First-principles data

Within PBEsol+D3(BJ), 84R-SiC (remark: doubtful: it includes the strain energy of another functional's geometry) is found to have a ΔEf of -0.31 eV/atom. Measurements on SiC (cubic, beta, F-43m) find a formation enthalpy of -65.3 kJ/mol (298.15 K).
hexagonal ScInO3 (P63/mmc) was studied in WC (remark: doubtful: it includes the strain energy of another functional's geometry), where its ΔEf equals -2.56 eV/atom.